DFT results

At the r2SCAN+D3(BJ)-ATM level, the (100) facet of tetragonal Cl<sub>2</sub>Cs<sub>2</sub>F<sub>4</sub>Rh (space group No. 139) (6.9 Å thick layer) shows a theoretical band gap E<sub>g</sub> of 0.61 eV.
At the TPSS level, Cs4RbCuSb2 (space group R-3m) (remark: doubtful: it includes the strain energy of another functional's geometry) shows a heat of formation of -0.33 eV per atom.
At the r2SCAN+rVV10+SOC level, tetragonal Hg<sub>2</sub>SiTe<sub>4</sub> (space group No. 121) shows a hole effective mass (harmonic mean over directions) of 0.159 m0.
At the SCAN level, trigonal Al<sub>3</sub>Pt<sub>2</sub> (space group No. 164) shows a N(E) within ~0.4 eV of E<sub>F</sub> of 0.180 states/eV per atom.
At the GGA-PBEsol level, hexagonal GaNaSi (space group No. 194) (remark: doubtful: the gap is so narrow that the bands may be inverted) shows a hole effective mass (harmonic mean over directions) of 0.181 m0.
At the N12-SX level, the (11-20) surface of YCuSe2 (space group P3m1) (8.1 Å film) shows an E<sub>vac</sub> − E<sub>VBM</sub> of 5.15 eV.
According to r²SCAN, neutral Cu<sub>i</sub> in tetragonal Br<sub>2</sub>CdCl<sub>2</sub>Rb<sub>2</sub> (space group No. 139) (35-atom supercell) (remark: doubtful) has a net spin magnetic moment per cell of 0.500 μB and a largest local magnetic moment (spin contribution) of 0.046 μB.
According to r²SCAN, Ga<sub>As</sub> (3-fold site) in monoclinic arsenic(III) selenide (space group No. 12) (on 1 of 12 sublattice sites) (remark: doubtful: it includes the strain energy of another functional's geometry) has a substitutional energy of -0.80 eV.